formula; space group; theory; shear modulus [GPa]; Young's modulus [GPa]; Poisson ratio (ν); crystallographic density D_x [g cm⁻³]; K [GPa]; universal anisotropy index A^U
AsCoO₃ScSr₂; P4/nmm; r²SCAN; 57.4; 145; 0.26; 5.27; 98.8; 0.17